Computed values

With HSE, we obtain for BiSb₃O₂S₄ (space group Cm, monoclinic) (remark: doubtful: it includes the strain energy of another functional's geometry) an E_mix (ref. Bi₂OS₂ and Sb₂OS₂, both Cmc21) of 3.196 meV per atom.
With HSE, we obtain for BiSbOS2 (space group Cmc21) (remark: doubtful: it includes the strain energy of another functional's geometry) an E_mix (ref. Bi₂OS₂ and Sb₂OS₂, both Cmc21) of 10.15 meV per atom.